Simulation summary

ωB97M-V/C-PCM//B3LYP-D4 run on reaction of H3O⁺(aq) with the GeO model cluster Ge(OH)-OGeOH that hydrolyzes the Ge–O bond, plus 3 explicit H2O, etchant conc. 1 M, proceeding associatively (remark: this method missed its lab check; in ωB97M-V/SMD it lies below a neighboring minimum, so is no barrier from that side) finished: relative Gibbs energy of the third transition state (Ge-O bond formation, 25 °C, separated reactants = 0) = 17.1 kJ/mol, fourth transition-state free energy with respect to infinitely separated reactants (germanium–oxygen bond cleavage, 25 °C) = 8.8 kJ/mol
r2SCAN (VASP) run on Au (space group Fm-3m), Sc on Au's site at the coherent twin boundary on (111) finished: scandium Bader net charge at the nearest site to the fault plane = 1.7 e, distance from Sc on the site closest to the fault plane to its nearest Au neighbor = 2.902 angstrom, distance of the Sc atom from its nominal position when occupying the site nearest the fault plane = 0.00 angstrom, Bader charge on Sc in the bulk-like region far from the fault = 1.7 e, shortest nearest-neighbour distance d(Sc–Au) at a site remote from the fault = 2.899 angstrom, off-center displacement of Sc far from the fault = 0.00 angstrom
r²SCAN run on amorphous InGaO_x (In/Ga = 1/2), 12 O atoms (those within 4 Å of the defect) at an O vacancy (charge 0; the missing O was bonded to 1 In and 2 Ga; nearest metals Ga at 1.6 Å, In at 1.7 Å, Ga at 1.9 Å, Ga at 3.0 Å and Ga at 3.4 Å) (remark: not checked against measurements; a learned potential made the glass) finished: mean O 1s binding energy shift in the initial-state approximation, relative to the same atoms without the defect = 0.14 eV
r²SCAN run on O vacancy with added NH near the interface of amorphous ZrO2 on amorphous Al2O3, 0.1 Å from interface 1 on the amorphous Al2O3 side (remark: one site in one model; includes a wider rearrangement of the stack; a lower structure may be missing; not checked against measurements) finished: NH-radical binding energy (bound if >0), q = +2 before and after binding = 2.04 eV, binding energy relative to an isolated NH radical (positive if bound) with the Fermi level at the valence band maximum of amorphous ZrO2 = 2.04 eV, binding energy relative to an isolated NH radical (positive if bound) with the Fermi level at midgap of amorphous ZrO2 = 4.38 eV
r2SCAN on HSE06 geometries run on rutile GeO2, iridium at the germanium position, charge 0, spin 1/2, about D2h symmetry, nucleus: O with 3 Ge at 1.88 to 1.91 Å, 3.93 Å from the atom with the most spin, mean of 8 alike finished: ¹⁷O quadrupole coupling constant = 7.82 MHz, Voronoi atomic spin population ρ = 0.002 electrons
optB88-vdW//rev-vdW-DF2 run on AlH(CH3)2F(ads) → AlH(CH3)2(ads) + F(ads) on RuAl(110) with mixed Al/Ru termination (remark: this method puts whole depositions too far uphill) finished: reaction energy with each species adsorbed separately = 0.01 eV
PBEsol ΔSCF on r2SCAN+rVV10 geometries run on bare monoclinic ZrO2(-111), N atom (bonded to 2 C and Sn; one of 2 alike) of intact adsorbed Sn(NMe2)4, coverage 0.75 per nm² (remark: its lab check passed, but had no case like this) finished: N 1s core-level binding energy (CLBE, from the surface's pre-adsorption vacuum level, aligned to one measured peak) = 402.51 eV
G0W0@ωB97X-D3(BJ)//ωB97X-D3(BJ) run on gaseous ReO2F3, name: trifluorodioxorhenium (remark: not checked against measurements) finished: electron binding energy of occupied level 1, numbered downward from the highest with degenerate levels taken together = 13.7 eV, electron binding energy of occupied level 2, numbered downward from the highest with degenerate levels taken together = 14.3 eV, electron binding energy of occupied level 3, numbered downward from the highest with degenerate levels taken together = 14.5 eV, electron binding energy of occupied level 4, numbered downward from the highest with degenerate levels taken together = 15.1 eV, electron binding energy of occupied level 5, numbered downward from the highest with degenerate levels taken together = 15.5 eV, electron binding energy of occupied level 6, numbered downward from the highest with degenerate levels taken together = 15.9 eV
HSE06 ΔSCF on r2SCAN geometries run on zinc-blende ZnS (space group F-43m), Cl on S's site, charge +1, atom: S with 4 Zn at 2.29 to 2.36 Å, 3.8 Å from the defect (remark: such values missed their lab check, which had only other elements) finished: change in sulfur 2p binding energy from its perfect-crystal value = 0.46 eV
optB88-vdW//rev-vdW-DF2 run on Ni(iPr-dad) adsorbed on Al-terminated Ni2Al3(10-11), iPr-dad: 1,4-diisopropyl-1,4-diazabutadiene (remark: the same calculation in rev-vdW-DF2 missed its lab check) finished: ΔEf [Ni(s), CH4(g), NH3(g), H2(g) reference] = 4.29 eV
optB88-vdW//rev-vdW-DF2 run on the reaction SiH2Cl2* → SiHCl2* + H* on Co/Si-terminated CoSi(100) precovered with 0.6 iPr-dad per nm², 1.56 nm² cell, iPr-dad: 1,4-diisopropyl-1,4-diazabutadiene (remark: the same calculation in rev-vdW-DF2 missed its lab check on clean surfaces' barriers; the clean surface's value is doubtful; the clean surface's cell may differ in width) finished: ΔETS relative to the clean surface (gas-phase reference for both) = -0.30 eV
RPBE on r2SCAN geometries run on MoN (space group Pnma), chromium diffusing by the vacancy mechanism, on the Mo site, paired with a V_Mo, axes b < c < a (remark: not checked against measurements; the perfect host can distort, which makes this less sure) finished: binding energy of the solute–vacancy pair (positive values mean binding) = 0.11 eV